Simulation summary

ωB97M-V//ωB97X-D3(BJ) predicts that the ligand-exchange pathway from MoF₆ + GeH₄ to MoHF₅ + GeH₃F in the gas phase has a κ_Eckart (highest TS, 100 °C) of 1.1, a κ_Eckart (highest TS, 200 °C) of 1, a κ_Eckart (highest TS, 300 °C) of 1 and a κ_Eckart (highest TS, 400 °C) of 1.

ωB97M-V//ωB97X-D3(BJ) gives the gas-phase protolysis Pt(CH3)3Cp + CH3CH2OH → Pt(CH3CH2O)(CH3)2Cp + CH4 a κ_Eckart (highest TS, 100 °C) of 4, a κ_Eckart (highest TS, 200 °C) of 2.2, a κ_Eckart (highest TS, 300 °C) of 1.7 and a κ_Eckart (highest TS, 400 °C) of 1.4.

ωB97M-V//ωB97X-D3(BJ) gives the gas-phase protolysis Pt(CH3)2(cod) + HBr → Pt(CH3)(cod)Br + CH4 (cod: 1,5-cyclooctadiene) a κ_Eckart (highest TS, 100 °C) of 2.2, a κ_Eckart (highest TS, 200 °C) of 1.6, a κ_Eckart (highest TS, 300 °C) of 1.4 and a κ_Eckart (highest TS, 400 °C) of 1.3.

ωB97M-V//ωB97X-D3(BJ) gives the gas-phase oxidative addition Rh(EtCp)(CO) + H2O → RhH(EtCp)(OH)(CO) a κ_Eckart (highest TS, 100 °C) of 2.4, a κ_Eckart (highest TS, 200 °C) of 1.7, a κ_Eckart (highest TS, 300 °C) of 1.5 and a κ_Eckart (highest TS, 400 °C) of 1.3.

ωB97M-V//ωB97X-D3(BJ) predicts that the gas-phase ligand exchange Pt(acac)2 + Al(CH3)2Cl → Pt(acac)Cl + Al(acac)(CH3)2 (acac: acetylacetonate) has a κ_Eckart (highest TS, 100 °C) of 1, a κ_Eckart (highest TS, 200 °C) of 1, a κ_Eckart (highest TS, 300 °C) of 1 and a κ_Eckart (highest TS, 400 °C) of 1.

ωB97M-V//ωB97X-D3(BJ) predicts that the gas-phase ligand exchange AlH(CH3)2 + Si(CH3)3(N(CH3)2) → AlH(N(CH3)2)(CH3) + Si(CH3)4 has a κ_Eckart (highest TS, 100 °C) of 1, a κ_Eckart (highest TS, 200 °C) of 1, a κ_Eckart (highest TS, 300 °C) of 1 and a κ_Eckart (highest TS, 400 °C) of 1.

ωB97M-V//ωB97X-D3(BJ) gives the gas-phase protolysis RuF5 + CH3OH → Ru(CH3O)F4 + HF a κ_Eckart (highest TS, 100 °C) of 1, a κ_Eckart (highest TS, 200 °C) of 1, a κ_Eckart (highest TS, 300 °C) of 1 and a κ_Eckart (highest TS, 400 °C) of 1.

ωB97M-V//ωB97X-D3(BJ) gives the gas-phase silylation Ti(N(CH3)2)2Cl2 + Si2H6 → Ti(N(CH3)2)2(SiH3)Cl + SiH3Cl a κ_Eckart (highest TS, 100 °C) of 1, a κ_Eckart (highest TS, 200 °C) of 1, a κ_Eckart (highest TS, 300 °C) of 1 and a κ_Eckart (highest TS, 400 °C) of 1.

ωB97M-V//ωB97X-D3(BJ) predicts that the gas-phase oxidative addition RhCl3 + PH3 → RhH(PH2)Cl3 (remark: spin-contaminated) has a κ_Eckart (highest TS, 100 °C) of 1, a κ_Eckart (highest TS, 200 °C) of 1, a κ_Eckart (highest TS, 300 °C) of 1 and a κ_Eckart (highest TS, 400 °C) of 1.

ωB97M-V//ωB97X-D3(BJ) predicts that the protonolysis reaction AlF₃(g) + PH₃(g) → Al(PH₂)F₂(g) + HF(g) has a κ_Eckart (highest TS, 100 °C) of 1, a κ_Eckart (highest TS, 200 °C) of 1, a κ_Eckart (highest TS, 300 °C) of 1 and a κ_Eckart (highest TS, 400 °C) of 1.

ωB97M-V//ωB97X-D3(BJ) gives the protonolysis reaction Ta(CH₃)₃Cl₂(g) + HCOOH(g) → Ta(HCOO)(CH₃)₃Cl(g) + HCl(g) a κ_Eckart (highest TS, 100 °C) of 1, a κ_Eckart (highest TS, 200 °C) of 1, a κ_Eckart (highest TS, 300 °C) of 1 and a κ_Eckart (highest TS, 400 °C) of 1.

ωB97M-V//ωB97X-D3(BJ) predicts that the gas-phase silylation Ni(dmap)2 + Si2H6 → Ni(SiH3)(dmap) + SiH3OCH(CH2N(CH3)2)(CH3) (dmap: 1-dimethylamino-2-propoxide) has an Eckart tunneling correction factor at 100 °C for the highest transition state on the triplet path of 1, an Eckart tunneling correction factor at 200 °C for the highest transition state on the triplet path of 1, an Eckart tunneling correction factor at 300 °C for the highest transition state on the triplet path of 1 and an Eckart tunneling correction factor at 400 °C for the highest transition state on the triplet path of 1.

ωB97M-V//ωB97X-D3(BJ) gives the ligand-exchange pathway from SiF₄ + SiCl₄ to SiClF₃ + SiCl₃F in the gas phase a κ_Eckart (highest TS, 100 °C) of 1, a κ_Eckart (highest TS, 200 °C) of 1, a κ_Eckart (highest TS, 300 °C) of 1 and a κ_Eckart (highest TS, 400 °C) of 1.

ωB97M-V//ωB97X-D3(BJ) gives the protonolysis reaction Ta(OH)Cl₄(g) + H₂O(g) → Ta(OH)₂Cl₃(g) + HCl(g) a κ_Eckart (highest TS, 100 °C) of 1.2, a κ_Eckart (highest TS, 200 °C) of 1.1, a κ_Eckart (highest TS, 300 °C) of 1.1 and a κ_Eckart (highest TS, 400 °C) of 1.1.

ωB97M-V//ωB97X-D3(BJ) predicts that the ligand-exchange pathway from TiHCl₃ + SiH₄ to TiH₂Cl₂ + SiH₃Cl in the gas phase has a κ_Eckart (highest TS, 100 °C) of 1, a κ_Eckart (highest TS, 200 °C) of 1, a κ_Eckart (highest TS, 300 °C) of 1 and a κ_Eckart (highest TS, 400 °C) of 1.

ωB97M-V//ωB97X-D3(BJ) gives the gas-phase ligand exchange Ti(N(CH3)2)3Cp + Si2H6 → TiH(N(CH3)2)2Cp + CH3N(CH3)SiH2SiH3 a κ_Eckart (highest TS, 100 °C) of 1, a κ_Eckart (highest TS, 200 °C) of 1, a κ_Eckart (highest TS, 300 °C) of 1 and a κ_Eckart (highest TS, 400 °C) of 1.

ωB97M-V//ωB97X-D3(BJ) predicts that the gas-phase silylation Ti(CH3)Cl3 + SiH2Cl2 → Ti(SiHCl2)Cl3 + CH4 has a κ_Eckart (highest TS, 100 °C) of 2.1, a κ_Eckart (highest TS, 200 °C) of 1.6, a κ_Eckart (highest TS, 300 °C) of 1.3 and a κ_Eckart (highest TS, 400 °C) of 1.2.

ωB97M-V//ωB97X-D3(BJ) predicts that the gas-phase protolysis Hf(OH)2Cl2 + H2O → Hf(OH)3Cl + HCl has a κ_Eckart (highest TS, 100 °C) of 1, a κ_Eckart (highest TS, 200 °C) of 1, a κ_Eckart (highest TS, 300 °C) of 1 and a κ_Eckart (highest TS, 400 °C) of 1.

ωB97M-V//ωB97X-D3(BJ) predicts that the gas-phase abstraction Ni(EtCp)2 + CH3 → Ni(cyclo[C(CH2CH2)CHCHCHCH])(EtCp) + CH4 (remark: spin-contaminated) has a κ_Eckart (highest TS, 100 °C) of 13, a κ_Eckart (highest TS, 200 °C) of 4.4, a κ_Eckart (highest TS, 300 °C) of 2.7 and a κ_Eckart (highest TS, 400 °C) of 2.

ωB97M-V//ωB97X-D3(BJ) predicts that the gas-phase reaction MoH2Cp2 + SiF(OSiH3)3 → MoH2CpF + Si(OSiH3)3(cyclo[CHCHCHCHCH]) (second reactant: a molecular model of a fluoride; surface modeled: silica) has a κ_Eckart (highest TS, 100 °C) of 1, a κ_Eckart (highest TS, 200 °C) of 1, a κ_Eckart (highest TS, 300 °C) of 1 and a κ_Eckart (highest TS, 400 °C) of 1.

ωB97M-V//ωB97X-D3(BJ) gives the protonolysis reaction Ga(CH₃)F₂(g) + HF(g) → GaF₃(g) + CH₄(g) a κ_Eckart (highest TS, 100 °C) of 2.6, a κ_Eckart (highest TS, 200 °C) of 1.8, a κ_Eckart (highest TS, 300 °C) of 1.5 and a κ_Eckart (highest TS, 400 °C) of 1.3.

ωB97M-V//ωB97X-D3(BJ) predicts that the gas-phase abstraction Rh(EtCp)(CO)2 + NH₂ → Rh(cyclo[C(CH₂CH₂)CHCHCHCH])(CO)₂ + NH₃ has a κ_Eckart (highest TS, 100 °C) of 10, a κ_Eckart (highest TS, 200 °C) of 4.1, a κ_Eckart (highest TS, 300 °C) of 2.6 and a κ_Eckart (highest TS, 400 °C) of 2.

ωB97M-V//ωB97X-D3(BJ) predicts that the protonolysis reaction SiCl₂I₂(g) + HI(g) → SiClI₃(g) + HCl(g) has a κ_Eckart (highest TS, 100 °C) of 1.1, a κ_Eckart (highest TS, 200 °C) of 1.1, a κ_Eckart (highest TS, 300 °C) of 1 and a κ_Eckart (highest TS, 400 °C) of 1.

ωB97M-V//ωB97X-D3(BJ) predicts that the gas-phase conversion of BBr₃ to BBr₂SiCl₃ via silylation by SiHCl₃ with release of HBr has a κ_Eckart (highest TS, 100 °C) of 1.4, a κ_Eckart (highest TS, 200 °C) of 1.2, a κ_Eckart (highest TS, 300 °C) of 1.1 and a κ_Eckart (highest TS, 400 °C) of 1.1.